{"formula": "FeCo2Ga3", "sg": "P4/mmm", "case": "+1% biaxial strain in the (001) plane", "xc": "r2SCAN meta-GGA", "spin polarisation in the vicinity of the Fermi level [%]": -10.53, "largest local spin magnetic moment μ_spin [μB]": 1.955}
{"formula": "RhTa", "sg": "R-3m, rhombohedral", "xc": "DFT (PBEsol)", "average volume per atom [Å³/atom]": 15.6}
{"formula": "C20H16", "sg": "P-1", "xc": "HISS", "calculated minimum direct band gap [eV]": 4.093}
{"formula": "SnPt2Si2", "sg": "P6_3/mmc, hexagonal", "xc": "r2SCAN meta-GGA", "unit-cell edge length a [Å]": 4.057, "c-axis lattice parameter [Å]": 12.37, "density [g/cm3]": 10.64, "⟨d_NN⟩ [Å]": 2.472}
{"formula": "TiCaBr6", "sg": "R-3, rhombohedral", "xc": "HSE06 hybrid DFT", "calculated energy gap [eV]": 2.41}
{"formula": "Pd7Rh2", "sg": "Fmmm, orthorhombic", "xc": "DFT (PBEsol)", "near-Fermi-level density of states (DOS, window half-width ≈ 0.2 eV) [states/eV per atom]": 1.980, "spin polarisation in the vicinity of the Fermi level [%]": -6.75, "largest local spin magnetic moment μ_spin [μB]": 0.549}
{"formula": "Hg2Na2AsP", "sg": "P-4m2, tetragonal", "xc": "PET-OMAD-S (machine-learned potential)", "incompressibility [GPa]": 44}
{"formula": "Al2CuPt2CoTi2", "sg": "P-4m2, tetragonal", "case": "strained +1.5% in shear between [001] and [100]", "xc": "DFT (PBEsol)", "remark": "not the ground state", "near-Fermi-level density of states (DOS, window half-width ≈ 0.2 eV) [states/eV per atom]": 0.552, "spin polarisation in the vicinity of the Fermi level [%]": -14.50, "largest local spin magnetic moment μ_spin [μB]": 1.375, "strain energy [meV/atom]": 1.045, "shear stress σ_s [GPa]": 1.590}
{"formula": "GeTe2", "sg": "I4/mcm, tetragonal", "xc": "DFT-LDA", "heat of formation [eV per atom]": 0.07}
{"formula": "Cr2Au2O7", "sg": "C2/m, monoclinic", "xc": "r2SCAN meta-GGA", "density [g/cm3]": 6.174, "⟨d_NN⟩ [Å]": 1.757, "unit-cell edge length a [Å]": 8.248, "b-axis lattice constant [Å]": 9.084, "c-axis lattice parameter [Å]": 4.647, "β (conventional cell) [deg]": 109.6}
{"formula": "Al6Se5S", "sg": "P3m1", "case": "at 1.5 GPa", "xc": "rev-vdW-DF2", "average volume per atom [Å³/atom]": 23.4}
{"formula": "LuSbO4", "sg": "I4_1/amd, tetragonal", "xc": "N12", "optical transition energy (median) [eV]": 8.363}